First-principles data

Crystal	System	Method	Remark	Segregation energy at the preferred site with respect to the substitutional position in bulk Cu (negative = exothermic) [eV]
Se impurity at the Σ9 (221)[1-10] symmetric tilt grain boundary in face-centered cubic Cu	1 solute atom per 0.77 nm²	RPBE	the same calculation in r2SCAN missed its lab check	-0.49